Computed values

transition-state theory on optB88-vdW//r2SCAN+rVV10 (no better than guessing on published processes) gives the initial uptake of bis(ethylcyclopentadienyl)ruthenium after the inhibitor acetic acid (100 Pa; a layer with a one-molecule gap in each cell wherever it stays) on clean Ru(0001) vs. amorphous Al₂O₃ with 7.2 OH/nm² (p_precursor = 10 Pa) (remark: r2SCAN+rVV10 missed its lab check on sticking probabilities; first steps on ideal surfaces, not a film's selectivity; one patch of a glass that a learned potential made; the slab has a lower form; this approach missed its lab check on selectivity; uptake on Al2O3 is rough; uptake on Ru(0001) is rough) a decadic logarithm of the uptake rate ratio r(Ru(0001))/r(Al₂O₃) at 150 °C of 14.1, a decadic logarithm of the uptake rate ratio r(Ru(0001))/r(Al₂O₃) at 250 °C of 11.5 and a decadic logarithm of the uptake rate ratio r(Ru(0001))/r(Al₂O₃) at 350 °C of 9.9.